Simulation summary

NH2/NH-terminated β-Si3N4(0001) with 6.0 NH2 nm⁻² and 6.0 NH nm⁻², Si atom (in I3Si; bonded to 3 I, and to N of the surface) of the adsorbed product of the step N-H* + SiI4 → N-SiI3* + HI, adsorbate coverage of 0.67 per nm² / r2SCAN ΔSCF on r2SCAN+rVV10 geometries (remark: not checked against measurements; the product may have lower forms) / Si 2p3/2 binding energy shift relative to Si bonded to 4 I in gas-phase SiI4 -2.15 eV / ΔBE_initial(Si 2p3/2) vs. Si bonded to 4 I in SiI4(g) -1.44 eV / screening contribution to the Si 2p3/2 binding energy shift with respect to Si bound to 4 I atoms in gaseous SiI4 -0.71 eV
otherwise clean 2×1-reconstructed Ge(001) under an in-plane strain of −3.0%, reaction SiH2Cl* → SiH2* + Cl* (decomposition of an adsorbed fragment; the group's Cl moves to a surface Ge atom that is three or more bonds from its site, and its Si atom bonds to a surface Ge atom that is two bonds from its site) at the two atoms of one dimer (Ge-SiH2Cl and Ge-Cl), periodic surface cell, 2.41 nm² / rev-vdW-DF2//r2SCAN+rVV10 (remark: r2SCAN+rVV10 missed its lab check on barriers; a higher saddle may lie on the way; a state with two lone dangling bonds may have a lower, spin-polarized form; other bonds change too; the reference surface relaxed to a lower form) / barrier height 1.00 eV / backward reaction barrier 0.24 eV
vacuum-separated Hf0.5Zr0.5O2 (101) slab containing 8 cation planes and constructed from the non-centrosymmetric orthorhombic structure (space group Pca2_1), polarization along the c axis, alternating Hf/Zr layers, coverage of 1 HCl per 37 Å² on each surface / r2SCAN+rVV10 (remark: not checked against measurements; it may have no barrier to the lower form; only metastable) / positive-polar-face mean bond length of Cl bound to 1 cation 2.42 Å / Bader charge of Cl bound to 1 cation(s) on the +P face, averaged -0.69 e / mean d(M–O_3c) at the P⁺ surface 2.12 Å / mean net Bader charge of O coordinated to 3 metal atoms at the positive polar face -1.30 e / d_avg(OH–cation) for 2-fold coordination at the positive polar surface 2.18 Å / Bader charge averaged over OH species bonded to 2 cations at the surface with positive bound charge -0.70 e
the reaction Si2Cl6* → SiCl2SiCl3* + Cl* on Si-terminated ZrSi2(021) (axes c < a < b) / harmonic transition-state theory on optB88-vdW//rev-vdW-DF2 (remark: the same calculation in rev-vdW-DF2 missed its lab check on barriers; DFT didn't follow the whole path) / log10(k_rev/s⁻¹) at 300 °C, per site at unit coverages -3.6 / log10 γ at 300 °C, γ = reaction probability per gas-surface collision -1.6
initially bare NiSi(010), in the setting Pnma, whose b is the shortest axis, after adsorbing 7.1 N per nm², 1.13 nm² cell / r2SCAN+rVV10 (remark: a rebuilt layer, which a real surface needn't reach; the starting surface has a lower form) / mean QTAIM (Bader) atomic charge in the starting surface, surface Si subsequently bonded to 2 added N 0.29 e / mean Bader charge of surface Si bonded to 2 added N, after modification 1.98 e / average length of intact back bonds to Ni and Si before modification, for surface Si that bonds to 2 added N 2.334 Å / mean bond length of the unbroken Si–Ni and Si–Si backbonds after surface modification (surface Si bound to 2 of the added N atoms) 2.444 Å
glassy In2O3, In atom (neighbours O at 2.04, 2.07, 2.19, 2.19 and 2.30 Å; nearest metal In at 3.01 Å; 3.29 Å from the defect) at an O vacancy (charge +2; the missing O was bonded to 3 In; nearest metals In at 2.3 Å, In at 2.4 Å, In at 3.3 Å, In at 3.4 Å and In at 4.0 Å) / r2SCAN ΔSCF (remark: not checked against measurements; a learned potential made the glass; includes a lasting rearrangement of the glass; without the cell's charged background, about 0.2 eV higher per unit of positive charge) / In 3d binding energy relative to the average for indium in the defect-free film 0.28 eV
uncovered (111) face of iridium, surface Ir atom (bonded to 9 Ir, and to Ru of the adsorbate; 0.1 Å above the adsorbate-free surface's top heavy atom) beside the adsorbed product of the step RuO4 → RuO3* + O*, adsorbate coverage of 0.98 per nm² / RPBE ΔSCF on r2SCAN+rVV10 geometries (remark: its lab check passed, but had no case like this; the product may have lower forms) / Ir 4f7/2 binding energy (referenced to the Fermi level, calibrated to one measured line) 60.55 eV / ΔEB(Ir 4f7/2) relative to the substrate line -0.26 eV
α-cristobalite SiO2(101) with 4.9 single silanols per nm², reaction O-InMe2* + glycol → O-InMe(OCH2CH2OH)* + CH4 (co-reactant's ligand exchange; following O-H* + InMe3 → O-InMe2* + CH4; the grafted In is bonded to one O and one OH of the surface), 1.63 nm² cell / r2SCAN+rVV10 (remark: not checked against measurements; includes a rearrangement of the surface) / E(pre-reaction complex) − E(surface) − E(gas-phase reactant) -1.20 eV
an N dangling bond (backed by two Si and one Ga) with Se in place of the N near the interface of Si3N4 on the polar faces of Al0.25Ga0.75N, 1.3 Å into the amorphous Si3N4 from interface 1, the metal face, (0001), of Al0.25Ga0.75N against Si3N4 / HISS (remark: one site in one model; a metastable level in HSE06; the defect moves or rebonds away from this site; the same calculation in HSE06 missed its lab check) / defect transition level (+2/+1) above EV of Al0.25Ga0.75N 1.81 eV
the reaction Si3H8* + I* → SiH3SiH2SiH2* + HI* on Si-terminated TaSi2(10-12) precovered with 6.5 I per nm², 1.53 nm² cell / rev-vdW-DF2 (remark: this method missed its lab check on clean surfaces' barriers; the surface itself rearranges; an adsorbed state may be short-lived; the barrier may be too high, as the path starts above the reactants' lowest state; the layer rearranges into a higher form than its reference, and a lower one may exist; the search may have missed a lower arrangement of the layer; a lower path, on which other bonds change too, may exist) / activation barrier for the back reaction starting from separately adsorbed products 1.37 eV
p(2×2) buckled-dimer reconstruction of clean Si(100), band of the rock of CH3 bonded to N (mixed with the antisymmetric deformation of CH3 bonded to N; the highest in wavenumber of 3 such; one mode per cell) at the reacting site after the step SiMe3(NMe2) → SiMe3* + NMe2*, supercell cross-section 1.2 nm² / rev-vdW-DF2 (remark: not checked against measurements; the product may have lower forms) / surface-normal component of the infrared intensity per cell 7.4 km/mol
an SnS-type monolayer of Si2STe (Si and S above, Si and Te below), in a form that is relaxed from a start with the two planes slid opposite ways, and the metals close together between the chalcogens, on the polar form's lattice / GGA-PBEsol (remark: not checked against measurements; the gap closes away from the polar form, so it's sensitive to the k-mesh; the gap closes, so it's sensitive to the k-mesh) / relative energy E_rel with the polar configuration as reference -786.46 meV per 4-atom cell
B-Nb2O5 (C2/c), Al on Nb's site / r2SCAN with HSE06 band edges (remark: the host's gap is unsure; the carriers probably lie mostly on the host's atoms) / transition level (2-/0) above Ev 1.21 eV / transition level (2-/0) below Ec 2.85 eV
reaction Rh(C2H4)2(acac)* + O* → Rh(C2H4)2* + CH3C(O)2CHC(CH3)O* on Rh(211) precovered with 7.9 O per nm², 1.78 nm² cell, acac: acetylacetonate / optB88-vdW//rev-vdW-DF2 (remark: the same calculation in rev-vdW-DF2 missed its lab check on clean surfaces' barriers; the barrier may be too high, as the path starts above the reactants' lowest state; only an estimate, as no saddle converged; it binds differently on the clean surface; the clean surface's cell may differ in width; the clean surface's value is doubtful) / change in transition-state energy from the clean surface, with both energies relative to the gas 3.91 eV
hydroxyl-covered hexagonal La2O3(0001) bearing 10.0 OH groups per square nanometer, N atom (in C7H12HfNO; bonded to 2 C and Hf, and to La of the surface) of the adsorbed product of the step O-Hf(C5H5)(NMe2)2* + H2O → O-Hf(C5H5)(NMe2)(OH)* + HNMe2 (earlier: HfCp(NMe2)3 binds at O-H and loses NMe2 as HNMe2), adsorbate coverage of 0.83 per nm² / r2SCAN+rVV10 (remark: one of several forms of this termination; the surface is metastable, as it has a lower form; the product may have lower forms) / N-C bond distance 1.45 Å / N-Hf bond distance 2.22 Å / d(N–La_surf) 2.81 Å / height h above the top non-H atom of the adsorbate-free slab 1.2 Å
polar orthorhombic (Pca21) HfO2 with Y on 6.25% of the cation sites and Mo on 3.12% of the cation sites, stress-free, one quasi-random Hf29Y2MoO64 cell / DFT-LDA (remark: not checked against measurements) / one third of the trace of the optical dielectric tensor 5.29
Ni2Al3 deposition on Al-terminated Ni2Al3(10-11) by thermal ALD with alternating exposures to first (η⁵-C5H5)Ni(η³-C3H5) and then AlH(CH3)2, doses: 10 Pa for 2 s then 100 Pa for 10 s, with 5 s purges / a mean-field microkinetic model on RPBE//rev-vdW-DF2 (worse than guessing on published processes) (remark: this model missed its lab check; growth from the precursor alone may be false; the model has no sink for the precursor's carbon, so any that stays limits growth; the cycles deposit an excess of the co-reactant's metal, with solid C favoured; the co-reactant alone keeps depositing its own metal) / net Al growth per cycle at 400 °C 7600 atoms/nm² / net Ni growth per cycle at 400 °C 0.00 atoms/nm²
fluorinated (001)-oriented m-HfO2 slab with 7.6 bridge-bonded F atoms per nm², O atom (in C5HF6O2; bonded to C, and to Hf of the surface; one of 2 alike) of reacted hexafluoroacetylacetone (enol) (split into C5HF6O2 (on Hf) and H (on O)), adsorbate coverage of 0.95 per nm² / r2SCAN+rVV10 (remark: one of several forms of this termination; the surface is metastable, as it has a lower form; other products may be lower) / O-C bond distance 1.26 Å / d(O–Hf_surf) 2.16 Å / height h above the top non-H atom of the adsorbate-free slab 1.0 Å
interstitial H near the interface of nitrided SiO2 on Si(110), 5.1 Å into the amorphous SiO2 from interface 2, bonded to 1 O at charge +1, bonded to 1 Si at charge -1 / HISS (remark: one site in one model; its depth differs with its charge; the same calculation in HSE06 missed its lab check) / (+1/-1) charge transition level above the Si VBM 1.01 eV
a-In-Ga-O (cation ratio In:Ga = 3:1), O atom (bonded to 2 In and 1 Ga; 2.52 Å from the defect) at an O vacancy (charge +2; the missing O was bonded to 3 In and 1 Ga; nearest metals In at 2.1 Å, In at 2.2 Å, In at 2.6 Å, Ga at 2.6 Å and In at 3.6 Å) / r2SCAN meta-GGA (remark: such values missed their lab check; a learned potential made the glass) / C_Q(¹⁷O) 5.96 MHz / asymmetry ηQ of the quadrupole coupling tensor 0.57
a-In-Ga-O (cation ratio In:Ga = 1:1), O atom (neighbours Ga at 1.88 Å (which has 4 O), In at 2.08 Å (5 O), In at 2.18 Å (5 O)), non-defective cell, melt-quench realization 6, spectrum broadened by 1 eV, photon energies calibrated using the experimental ZnO peak / r2SCAN with half a core hole (remark: not checked against measurements; a learned potential made the glass) / cross section at the 1st of 3 maxima in the O K-edge NEXAFS spectrum 1.37 Mb / oxygen K-edge photoabsorption cross section at peak 2 of 3 0.75 Mb / σ_peak (O K-edge XAS, peak 3 of 3) 0.96 Mb
titanium diboride (P6/mmm), Sc diffusion by exchange with a vacancy, occupying the Ti lattice site, associated with a missing Ti atom / optB86b-vdW on r2SCAN geometries (remark: the same calculation in r2SCAN missed its lab check; may not be converged with the cell's size) / activation energy of diffusion at a fixed vacancy concentration 6.05 eV
4H-SiC (P63mc), N on C's site next to O on C's site, on the hexagonal site of C and the quasi-cubic site of C, net spin 0 μB at charge +1 and 1 μB at charge 0, in a metastable form at charge +1 / r2SCAN meta-GGA (remark: one charge is never the lowest (negative U); this method missed its lab check) / donor level (0/+) above Ev 2.46 eV / donor level (0/+) below Ec 0.15 eV
a-In-Ga-O (cation ratio In:Ga = 2:1), In atom (with a share of the trapped electrons; neighbours O at 2.14, 2.19, 2.30, 2.31 and 2.33 Å; nearest metal Ga at 2.73 Å; 1.95 Å from the defect) at an O vacancy holding one H (charge -1; as H on metal; the missing O was bonded to 2 In and 1 Ga; nearest metals Ga at 1.6 Å, In at 1.9 Å, In at 2.4 Å, In at 3.1 Å and Ga at 3.1 Å) / r2SCAN meta-GGA (remark: not checked against measurements; a learned potential made the glass; metals trap two of the electrons, and in HSE06 such forms are almost never as stable as charge +1; without the cell's charged background, about 0.2 eV higher per unit of positive charge; with the core hole its sign may differ) / initial-state In 1s core-level binding energy shift relative to the In average in the defect-free film 0.08 eV / initial-state ΔBE(In 1s) vs. the same atom without the defect 0.23 eV
O vacancy near the a-HfO2/monolayer-WS2 interface, at a depth of 5.1 Å in amorphous HfO2 from interface 2, 3-fold coordinated by Hf / HSE06+D3(BJ) (remark: one site in one model; one charge is only metastable; the defect moves or rebonds away from this site; not converged with the cell's size; a lower structure may be missing; this method missed its lab check; includes rebonding) / vertical trap level above EV of monolayer WS2 for charge +1 to +2 0.54 eV / mass-weighted atomic displacement on charge capture or emission, ΔQ (+2/+1) 17.8 amu^½ Å
wurtzite ZnO with 25% Cd on the cation sublattice, (0001) film, εxx = εyy = -3%, single SQS cell (Zn36Cd12O48) / GGA-PBEsol (remark: not checked against measurements) / a-axis length 3.221 Å / c-axis lattice parameter 5.501 Å
water-induced Si–O bond scission in aqueous SiF3-OSiH3 (a molecular model of SiO2), +4 explicit H2O, pure H2O, associative / ωB97M-V/SMD//B3LYP-D4 (remark: this method missed its lab check) / effective activation Gibbs energy at 25 °C (maximum rise above the lowest preceding minimum, reactants included) 32.4 kJ/mol / lg(k/s⁻¹) per bond from Eyring theory in pure H2O at 25 °C 7.1
the reaction SiH4* → SiH3* + H* on Si-terminated tetragonal WSi2(112) precovered with 16.9 F per nm², 1.24 nm² cell / harmonic transition-state theory on rev-vdW-DF2 (remark: this method missed its lab check on clean surfaces' barriers; the layer has a lower arrangement that the search missed; the surface itself rearranges; the layer rearranges into a higher form than its reference, and a lower one may exist; may include a further rebuilding of the surface) / log₁₀ of the reaction probability per gas-surface collision at 300 °C, without blocking by the layer -16.5
loss of H⁺ and H2O from [Sc(C2H7O7P2)(H2O)6]²⁺ to give [Sc(C2H6O7P2)(H2O)5]⁺ in aqueous solution, ligand, in any protonation state: 1-hydroxyethane-1,1-diphosphonate / r2SCAN-D4/SMD//B3LYP-D4 with 12 explicit outer waters (remark: the same calculation in ωB97M-V/SMD missed its lab check; the method's mean absolute error on like measurements is 2.6 log units) / dissociation constant (pKa, 25 °C) -1.4
hydroxylated anatase TiO2(001) surface (4.7 terminal OH/nm²), F atom (bonded to Si; one of 2 alike) of intact adsorbed SiF4, adsorbate coverage of 0.78 per nm² / HSE06 ΔSCF on r2SCAN+rVV10 geometries (remark: not checked against measurements; the real surface's full reconstruction is left out) / F 1s binding energy shift relative to F bonded to Si in gas-phase SiF4 -2.41 eV
elementary step Si3H8* + Br* → SiH3SiH2SiH2* + HBr* on hexagonal MoSi2(10-11) with Si termination / harmonic transition-state theory on rev-vdW-DF2 (remark: this method missed its lab check on barriers; a bond is so stretched that an adsorbate may be little more than its pieces) / log10(k_rev/s⁻¹) at 300 °C, per site at unit coverages 0.9
disilicon dinitride oxide (Cmc2_1), point defect Mn_Si, charge -2, spin 5/2, about C1 symmetry, nucleus: O with 1 Si at 1.56 Å and 1 Mn at 1.92 Å, 1.92 Å from the atom with the most spin / DD-PBE0 on HSE06 geometries / isotropic ¹⁷O HFCC -5.62 MHz / A_dip(¹⁷O) (A∥ = A_iso + 2A_dip) -0.65 MHz / eQV_zz/h at the ¹⁷O nucleus -2.22 MHz / Voronoi spin population of the atom 0.090 electrons